Within HSE06 on r²SCAN geometries, an O atom (neighbours Zn at 1.94 Å (which has 3 O), In at 2.07 Å (6 O), In at 2.10 Å (5 O); 2.61 Å from the defect) at interstitial H (charge -1; as H on metal; nearest metals Zn at 1.8 Å, In at 1.9 Å, Zn at 2.5 Å, Ga at 2.8 Å and In at 3.1 Å) in amorphous InGaZnO4 of low density (5.53 g/cm³) (remark: such values missed their lab check; a learned potential made the glass; usually not the lowest form at this charge) is found to have a quadrupole coupling C_Q of ¹⁷O of 4.79 MHz and a field-gradient asymmetry η of 0.27.